Simulation summary

formula  case  theory  remark  ΔBE(Hf 4f7/2) vs. the substrate peak [eV]
hydroxylated monoclinic HfO2(001), with 7.6 bridging OH per nm²  surface Hf atom (bonded to 6 O; 1.6 Å below the adsorbate-free surface's top heavy atom) beside the adsorbed product of the step O-H* + (O)2Hf(NMe2)2* → (O)3Hf(NMe2)* + HNMe2 (earlier: Hf(NMe2)4 binds at O-H and loses NMe2 as HNMe2, then the grafted group loses NMe2 as HNMe2 to another O-H), coverage 0.95 per nm²  PBEsol ΔSCF on r2SCAN+rVV10 geometries  its lab check passed, but had no case like this; the product may have lower forms; less sure for a transition metal in a compound  0.01